Computed values

We ran VASP (PBEsol with hybrid band edges) on CuI grown in a hydrogen ambient (10^0 bar, 350 °C, anion share 0.4) with Na at a doping level of 10^15.5 cm⁻³ (remark: hydrogen from H2 or its compound with the anion, whichever gives it the lower chemical potential) and found that its log₁₀ of the free-hole density n_h in cm⁻³ is 18.59, its acceptor ionisation energy is 0.150 eV, its log₁₀ of the solute saturation concentration in cm⁻³ is 17.27 and its dopant chemical potential relative to saturation is -0.219 eV.
We ran a learned potential, on a structure that the potential relaxed and DFT didn't on ZrOs2Zn (#225) and found that its equilibrium volume V_0 from ML force field relaxation only (no DFT relaxation) is 15.56 A^3/atom, its ΔE_f with both energy and relaxation from an ML potential instead of DFT is -0.031 eV atom⁻¹ and its MLIP energy above competing phases (MLIP-relaxed structure, no DFT relaxation) is 300 meV/atom.
When the (100) surface of ZrIr4PtAl2 (#123) is calculated with r2SCAN, the surface energy is 2.63 J m⁻².
We ran r2SCAN on the (210) surface of LaMgSn (Pnma) and found that its E_vac − E_F is 3.66 eV.
We ran r2SCAN on GaAlS3 (#164) and found that its ρ_calc is 3.09 g cm⁻³, its energy above the convex hull of competing phases is 28 meV/atom and its cohesive energy is 4.07 eV atom⁻¹.
When ThCr2Si2-type SrCo2Si2 (I4/mmm) is calculated with PBE, the ρ_calc is 5.22 g cm⁻³, the energy above the convex hull of competing phases is -1 meV/atom, the cohesive energy is 4.68 eV atom⁻¹ and the N(E_F) is 0.38 per eV per atom.
We ran r²SCAN+rVV10 on ThSb2 (#129) and found that its net magnetic moment μ is 0.00 μ_B/atom.
We ran r2SCAN on CaHoAl6 (#187) and found that its heat of formation is -0.33 eV atom⁻¹.